Computed values

crystal	space group	method	calculated E$_{gap}$ with SO coupling [eV]
tetragonal Pd$_4$Au$_3$Ge	I4/mmm	DFT-r2SCAN	0.00
rhombohedral Sc$_3$ZrIr$_4$	R$\bar{3}$m	DFT-r2SCAN	0.00
La2AuAl3	Fmmm	DFT-r2SCAN	0.00
orthorhombic Pd$_6$Pt$_5$Cu	Cmmm	DFT-r2SCAN	0.00
tetragonal VPdPt$_{14}$	P4/mmm	DFT-r2SCAN	0.00
Sc2HfCo	Pnma	DFT-r2SCAN	0.00
orthorhombic HfMoSi	Pnma	DFT-r2SCAN	0.00
hexagonal Hf$_6$Ga$_2$Al	P$\bar{6}$2m	DFT-r2SCAN	0.00
tetragonal La$_2$Pt$_3$ZnSn$_4$	P$\bar{4}$m2	DFT-r2SCAN	0.00
monoclinic La$_6$AsTe$_5$	C2/m	r²SCAN+rVV10	0.00
orthorhombic V$_4$WRu$_3$	Pmmm	DFT-r2SCAN	0.00
tetragonal Y$_2$Ni$_3$AuGe$_4$	P$\bar{4}$m2	DFT-r2SCAN	0.00